When a single boron impurity atom in Al1 C2 Hf4 (Cmcm) is calculated with r²SCAN, the solution energy of B on the C site is -1.04 eV, the heat of solution of boron on the carbon sublattice at the solubility limit is 0.47 eV and the ΔV per B-for-C substitution is 3.9 Å^3.